Computed values

Formula  System  Method  Remark  Shortest Hf–O bond [Å]  Longest Hf–O bond length [Å]  Surface–adsorbate Hf–F bond length [Å]
clean m-HfO2(001)  surface Hf atom (bonded to 4 O, and to F of the adsorbate; 0.9 Å below the adsorbate-free surface's top heavy atom) beside intact adsorbed BF3, coverage 0.95 × 10¹⁴ cm⁻²  r2SCAN+rVV10  the surface is metastable, as it has a lower form; partly dissociated, with a bond stretched by over 18%; at best metastable, as a reacted form is lower; a bond of the surface opens  1.90  2.13  2.08